Simulation summary

With DFT-PBEsol, we obtain for Cu3Au2Sn [C2] (remark: doubtful: two programs disagree under PBEsol) an energy relative to the composition-weighted average of Au5Sn and Cu5Sn in their R32 forms of -14.00 meV atom⁻¹.